First-principles data

bare β-Si3N4(0001), C atom (bonded to H, 2 C and Co; one of 5 alike) of intact adsorbed CoCp(CO)2, coverage 0.67 per nm² by HSE06 ΔSCF on r²SCAN+rVV10 geometries (remark: its lab check passed, but had no case like this; the surface is metastable, as it has a lower form) → EB(C 1s) (adsorbate-free surface E_vac = 0, calibrated to one experimental line) 290.43 eV
adsorbate-free β-Ga2O3(010), C atom (in C4H12NSi; bonded to 3 H and N; 2.5 Å above the adsorbate-free surface's top heavy atom) of reacted SiMe2(NMe2)2 (split into C4H12NSi (on Ga and O) and C2H6N (on Ga)), θ = 0.73 nm⁻² by r²SCAN ΔSCF on r²SCAN+rVV10 geometries (remark: its lab check passed, but had no case like this; the surface is metastable, as it has a lower form; other products may be lower) → EB(C 1s) (adsorbate-free surface E_vac = 0, calibrated to one experimental line) 292.09 eV
bare C54-TiSi2(001), C atom (in C3H9Si; bonded to 3 H and Si, and to Ti of the surface) of reacted SiMe3(OMe) (split into C3H9Si (on Si and Ti) and CH3O (on Ti)), coverage 0.64 per nm² by PBEsol ΔSCF on r²SCAN+rVV10 geometries (remark: its lab check passed, but had no case like this; the thin slab distorts; the surface is metastable, as it has a lower form; other products may be lower) → C 1s binding energy (referenced to the Fermi level, calibrated to one measured line) 284.50 eV
bare GaN(10-10), C atom (bonded to O and Co) of intact adsorbed CoCp(CO)2, coverage 1.01 per nm² by r²SCAN ΔSCF on r²SCAN+rVV10 geometries (remark: its lab check passed, but had no case like this; less sure, as electrons probably drifted into a level that the hole pulls down) → EB(C 1s) (adsorbate-free surface E_vac = 0, calibrated to one experimental line) 291.92 eV
bare diamond(100), with symmetric dimers (2×1), surface C atom (bonded to 3 C, and to O of the adsorbate; 0.1 Å above the adsorbate-free surface's top heavy atom) beside reacted H2O (split into OH (on C) and H (on C)), coverage 0.99 per nm² by r²SCAN ΔSCF on r²SCAN+rVV10 geometries (remark: other products may be lower) → EB(C 1s) (adsorbate-free surface E_vac = 0, calibrated to one experimental line) 291.95 eV, XPS chemical shift of C 1s from the substrate component 1.00 eV, C 1s initial-state shift vs. the substrate line 0.78 eV, final-state (screening) contribution to the C 1s binding energy shift from the substrate line 0.22 eV
Pt(111), with a quarter layer of O in fcc hollows (2×2), C atom (in C9H15Pt; bonded to H, 2 C and Pt; one of 3 alike) of the adsorbed product of the step Pt(MeCp)Me3 → C9H15Pt* + H* (Pt(MeCp)Me3 dissociates at a C-H bond of the ring's methyl), coverage 0.94 per nm² by r²SCAN ΔSCF on r²SCAN+rVV10 geometries (remark: its lab check passed, but had no case like this; the program warned about the relaxation's electronic state; the product may have lower forms) → C 1s binding energy (referenced to the Fermi level, calibrated to one measured line) 284.27 eV
bare Ge(100), with buckled dimers (p(2×2)), C atom (bonded to H, 2 C and Mg; C-C 1.42 Å, C-Mg 2.33 Å; one of 5 alike) of intact adsorbed MgCp2, coverage 0.78 per nm² by PBEsol ΔSCF on r²SCAN+rVV10 geometries (remark: its lab check passed, but had no case like this; partly dissociated, with a bond stretched by over 18%) → EB(C 1s) (adsorbate-free surface E_vac = 0, calibrated to one experimental line) 289.25 eV
pristine bixbyite-type In2O3(111), C atom (bonded to 3 H and Si; C-Si 1.85 Å) of intact adsorbed SiMe2(NMe2)2, θ = 0.56 nm⁻² by PBEsol ΔSCF on r²SCAN+rVV10 geometries (remark: its lab check passed, but had no case like this) → EB(C 1s) (adsorbate-free surface E_vac = 0, calibrated to one experimental line) 289.66 eV
clean Cu2O(111), C atom (in C11H19O2; bonded to H and 2 C) of reacted 2,2,6,6-tetramethyl-3,5-heptanedione (enol) (split into C11H19O2 (on Cu) and H (on O)), θ = 0.81 nm⁻² by PBEsol ΔSCF on r²SCAN+rVV10 geometries (remark: its lab check passed, but had no case like this; another termination may be more stable; the surface is metastable, as it has a lower form; includes a rearrangement of the slab; other products may be lower; less sure, as electrons probably drifted into a level that the hole pulls down) → EB(C 1s) (adsorbate-free surface E_vac = 0, calibrated to one experimental line) 289.29 eV
p(2×2) asymmetric-dimer phase of clean Si0.5Ge0.5(100), C atom (bonded to 3 H and Si; one of 6 alike) of intact adsorbed SiMe3(NHSiMe3), θ = 0.82 nm⁻² by HSE06 ΔSCF on r²SCAN+rVV10 geometries (remark: its lab check passed, but had no case like this; one random arrangement of the alloy) → EB(C 1s) (adsorbate-free surface E_vac = 0, calibrated to one experimental line) 289.71 eV
hydroxylated m-ZrO2(001) slab with 7.5 bridge-bonded OH per nm² of surface, C atom (in C9H24N3Zr; bonded to 3 H and N; one of 3 alike) of the adsorbed product of the step O-H* + Zr(NEtMe)4 → O-Zr(NEtMe)3* + HNEtMe, θ = 0.93 nm⁻² by PBEsol ΔSCF on r²SCAN+rVV10 geometries (remark: its lab check passed, but had no case like this; the product may have lower forms) → EB(C 1s) (adsorbate-free surface E_vac = 0, calibrated to one experimental line) 290.11 eV
non-passivated (11-20) surface of 4H-SiC, C atom (in C5H7O2; bonded to 3 H and C; one of 2 alike) of reacted acetylacetone (enol) (split into C5H7O2 (on C and Si) and H (on C)), θ = 0.93 nm⁻² by HSE06 ΔSCF on r²SCAN+rVV10 geometries (remark: other products may be lower) → EB(C 1s) (adsorbate-free surface E_vac = 0, calibrated to one experimental line) 289.94 eV, XPS chemical shift of C 1s from the substrate component 2.04 eV